DFT results

Crystal & Space group & Functional & Reciprocal of the direction-averaged inverse hole effective mass [m_0] \\
\hline
YInN2 & R-3m & rev-vdW-DF2 & 0.431 \\